First-principles data

wurtzite GaN, substitutional fluorine on the nitrogen site adjacent to substitutional fluorine on the nitrogen site, charge +1, spin 1/2, about C1 symmetry, nucleus: Ga with 4 N at 1.94 to 1.95 Å, 3.2 Å from the atom with the most spin | hybrid DFT (HSE06) (remark: this charge is never the stable one) | quadrupole coupling eQVzz/h of ⁶⁹Ga: 3.64 MHz | field-gradient asymmetry η: 0.57 | net spin on the atom (in its Voronoi cell): 0.010 electrons | net s spin on the atom (in its PAW sphere): 0.003 electrons | net p spin on the atom (in its PAW sphere): 0.006 electrons | net d spin on the atom (in its PAW sphere): 0.001 electrons